First-principles data

Compound & Symmetry & System & Functional & Remark & Result \\
\hline
HfCuGaAl & Pmmm & - & DFT-PBEsol & - & density of states within about 0.4 eV of the Fermi level 0.358 states/eV per atom \\
Mg$_4$La$_2$NiAu & Amm2 & neutral Mg vacancy (next to 1 Au, 5 La, 4 Mg and 2 Ni), 32-atom cell, from the pure elements & DFT-PBEsol & - & formation energy 1.67 eV \\
Tl$_2$InBiBr$_6$ & R3 & substitutional Cl on the Br site (site 2 of 2), 1 in 18 & DFT-PBEsol & - & substitution energy -0.21 eV \\
CrNiP & Pnma & (010) surface, 3.5 Å film & DFT-r2SCAN & not the ground state; doubtful & work function 4.44 eV \\
Sr4SnPbS6 & C2 & - & WC & - & hole mass (harmonic mean over directions) 1.105 m_e \\
(100) rutile-type chromium(IV) oxide surface & - & 8.8 Å film & vdW-DF-cx & - & net magnetic moment 0.67 μB/atom \\
Hf$_3$Si$_2$ & P4/mbm & substitutional Zn on the Si site, 1 in 12 & SevenNet-0 (machine-learned potential) & - & substitution energy 1.81 eV \\
(11-20) PdAg$_5$Sn$_2$ surface & P3m1 & 7.7 Å film & PET-OMAD-S (machine-learned potential) & - & surface energy 0.71 J/m2 \\
SrPtGe & P213 & (001) surface, 9.9 Å film & HISS & - & density of states within about 0.2 eV of the Fermi level 0.313 states/eV per atom \\
Y$_5$Ir$_4$In & P4/mmm & - & r2SCAN-L & - & density of states within about 0.4 eV of the Fermi level 0.481 states/eV per atom \\
LaIrCoP$_2$ & I-4m2 & neutral C in an interstitial position, 25-atom cell & DFT-r2SCAN & - & largest shift of a host atom 0.045 Å \\
ordered Ta$_{0.625}$Nb$_{0.375}$C & R-3m & - & optB86b-vdW & - & density of states within about 0.4 eV of the Fermi level 0.343 states/eV per atom \\